DFT results

- Al4Te2SeS [P3m1]: PBE+D3(BJ) hole mass (harmonic mean over directions) 0.371 m_e, shear modulus (Hill average) 17.67 GPa, Young's modulus (Hill average) 44.16 GPa, elastic constant C11 83.83 GPa, elastic constant C12 22.81 GPa
- Ba2PbHf3O9 [P4/mmm], ε_biax = +0.75% in the (110) plane: DFT-PBE lattice constant a 4.191 Å, lattice constant c 12.64 Å, density 8.683 g/cm³, mean distance to the nearest neighbour 2.265 Å, shortest distance from Pb to its first shell of neighbours 2.945 Å, longest distance from Pb to its first shell of neighbours 2.982 Å
- Sr5V2InO10 [I4/mmm]: DFT (r2SCAN) largest spin moment on one atom 1.410 μB
- Hf2Nb3C2N3 [R3m], at 6 GPa: DFT-PBEsol volume 10.9 Å³/atom
- Au2AgIn [Pmm2]: DFT-PBE density of states within about 0.2 eV of the Fermi level 0.262 states/eV per atom, mean Fermi velocity 11.58 10⁵ m/s
- AgIn2 [R3m], uniaxial [11-20] strain of -1.5%: DFT-PBE (remark: doubtful) energy relative to the unstrained cell 0.012 meV/atom
- NiAs-type TiAs [P63/mmc], +0.8% biaxial strain in the (0001) plane: DFT (r2SCAN) (remark: without LO-TO splitting) top optical phonon 266 cm-1
- SnSi2C3 [I-4m2], ε_biax = +2.4% in the (001) plane: revPBE mean electron mass 0.30 m_e
- chalcopyrite AgAlSe2 [I-42d], at 1.5 GPa: DFT-PBE (remark: without LO-TO splitting) top optical phonon 353 cm-1
- CrC [Fm-3m]: PET-OMat-S (machine-learned potential) volume 8.4 Å³/atom
- Ge2In2STe4 [Cm], at 4 GPa: DFT (LDA) volume 24.8 Å³/atom
- Ag2CoMnO4 [I-4m2]: WC density of states within about 0.2 eV of the Fermi level 0.681 states/eV per atom, spin polarisation near the Fermi level -35.55 %, largest spin moment on one atom 3.390 μB
- Si2GeSn [P3m1], -1.6% uniaxial strain along [11-20]: GFN1-xTB (tight binding) energy relative to the unstrained cell 1.621 meV/atom, uniaxial stress, positive in tension -1.226 GPa
- Pb4Zr2Sb2O13 [Imm2], uniaxial [100] strain of -1.2%: DFT-PBEsol (remark: doubtful) hole mass (harmonic mean over directions) 0.890 m_e
- Ba3HfTi2O9 [Amm2]: DFT-PBEsol (remark: doubtful) hole mass (harmonic mean over directions) 1.208 m_e
- cubic K2SiF6, uniaxial [111] strain of +3%: DFT (r2SCAN) lowest optical phonon at the zone centre (negative if imaginary) 53.00 cm⁻¹, mean electronic relative permittivity 1.851, long-wavelength refractive index (mean over directions) 1.361, birefringence (extraordinary less ordinary index) -0.001; vs measured: unstrained K2SiF6 (hieratite, Fm-3m): refractive index 1.34 (at 589 nm)
- perovskite-type RbNbO3 [Amm2]: DFT-PBE (remark: doubtful: it includes the strain energy of another functional's geometry) energy of formation -2.54 eV/atom
- GeSi9 [R3m], -2% uniaxial strain along [1-100]: DFT-PBE (remark: doubtful: the gap is so narrow that the bands may be inverted) hole mass (harmonic mean over directions) 0.207 m_e
- ferroelectric LiTaO3, ε_biax = +2.4% in the (0001) plane: DFT-PBE lowest optical phonon at the zone centre (negative if imaginary) 126.5 cm⁻¹
- Na4H3F [Pm-3m], uniaxially strained by +1% along [110], zero transverse strain: DFT-PBEsol mean distance to the nearest neighbour 2.373 Å, shortest distance from H to its first shell of neighbours 2.373 Å, longest distance from H to its first shell of neighbours 2.385 Å
- MnFeF4 [Cmmm]: DFT-PBEsol largest spin moment on one atom 4.493 μB
- InGaPSb [P3m1]: DFT-PBEsol density 5.190 g/cm³, mean distance to the nearest neighbour 2.551 Å, lattice constant a 4.198 Å, lattice constant c 7.071 Å, mean distance from the P site to its 4 nearest neighbours 2.513 Å
- WSeTe, isolated sheet: HSE06@PBE calculated band gap 1.72 eV
- BaCaMn2Bi4 [P4mm], ε_biax = +2% in the (100) plane: DFT-PBE (remark: not the ground state; doubtful) density of states within about 0.2 eV of the Fermi level 0.629 states/eV per atom
- cubic perovskite CsHgF3 [Pm-3m]: DFT-PBEsol energy of formation -2.02 eV/atom
- In4GaAs3Sb2 [Cm], -1.6% biaxial strain in the (010) plane: DFT-PBEsol (remark: doubtful: the gap is so narrow that the bands may be crossed or inverted) calculated smallest direct gap 0.027 eV
- MnFeV2O7 [C2]: hybrid DFT (HSE06) largest spin moment on one atom 4.073 μB
- MgZnFe2F10 [C2]: DFT-PBEsol (remark: not the ground state; doubtful) hole mass (harmonic mean over directions) 4.943 m_e
- ZrTiO4 [Pmma], ε_biax = -4.5% in the (001) plane: DFT-PBEsol volume 12.4 Å³/atom
- BaSrTi2O6 [P4/mmm], -1% uniaxial strain along [001]: DFT-PBE mean electron mass 0.60 m_e
- CdI2 [R-3m]: PBE+D3(BJ) bulk modulus 18 GPa; vs measured: CdI2 (CdI2 type, P-3m1): bulk modulus 18.04 GPa (298 K, isothermal, Hill average of single-crystal elastic constants, Brillouin scattering)
- zinc-blende SnGe: LDA (VWN) (remark: doubtful) density of states within about 0.2 eV of the Fermi level 0.076 states/eV per atom